{"compound": "CaAgGe2", "system": "film, in (010) orientation,, thickness: approx. 8 Å, indexing: ordered cell, substitution: Cu for outermost Ag", "method": "HISS", "computed E_gap [eV]": 0.0}